First-principles data

GGA-PBEsol gives V3Ir2 (space group P4/mmm, #123) a calculated electronic band gap of 0.00 eV.

HSE12s predicts that Mo7Ni (space group P2/m, #10) has a calculated electronic band gap of 0.00 eV.

HISS gives Sc4As3S (space group Cmmm, #65) (using the Sc4P3S cell parameters) a calculated electronic band gap of 0.00 eV.

HSE gives Hf3NbSe7Te (space group P3m1, #156) a calculated electronic band gap of 0.00 eV.

HSE gives Fe7Pt9 (space group I4/mmm) (remark: not the ground state) a calculated electronic band gap of 0.00 eV.

r2SCAN0 gives C6Cl3F3 (space group C2/c) a calculated electronic band gap of 5.71 eV.

HSE gives GePb3 (space group Pmmn, #59) a calculated electronic band gap of 0.00 eV.

GGA-PBEsol gives wurtzite AlP (space group P63mc) (-0.75% biaxial strain in the (0001) plane) a calculated electronic band gap of 1.83 eV. Experimentally, unstrained AlP (zinc blende, F-43m) has a band gap of 2.43 eV (298 K).

HSE predicts that GeSi3C3Sn (space group P3m1) has a calculated electronic band gap of 0.00 eV.

evGW@r2SCAN gives KAlSe2 (space group I-42d, #122) (at 2 gigapascals) a calculated electronic band gap of 4.92 eV.

HSE gives Li2MoS4 (space group I-42m, #121) a calculated electronic band gap of 2.14 eV.

MS2 gives SnCdTe2 (space group R3m) a calculated electronic band gap of 0.66 eV.